First-principles data

Fe impurity at the Σ5 (210)[001] symmetric tilt grain boundary in face-centered cubic Cu, one solute atom per 0.86 nm² by DFT (r2SCAN) (remark: this method missed its lab check) => segregation energy at the most stable site, relative to a substitutional site in bulk Cu (negative = favorable segregation) -0.09 eV
W at the Cu(111)/Ti(0001) coincidence interface, one solute atom per 0.66 nm², matched at 4:3 surface cells, rotated by 30°, Ti strained by -0.6% and -0.6% by DFT (r2SCAN) (remark: not checked against measurements; an idealized interface, with no sites tried inside the Ti) => segregation energy at the most stable site, relative to a substitutional site in bulk Cu (negative = favorable segregation) -0.85 eV
Ga at the Cu(111)/TaN(0001) coincidence interface with N-terminated WC-type TaN, one solute atom per 0.66 nm², matched at 4:3 surface cells, rotated by 30°, TaN strained by -0.6% and -0.6% by DFT (PBEsol) (remark: not checked against measurements; an idealized interface, with no sites tried inside the TaN) => segregation energy at the most stable site, relative to a substitutional site in bulk Cu (negative = favorable segregation) -0.05 eV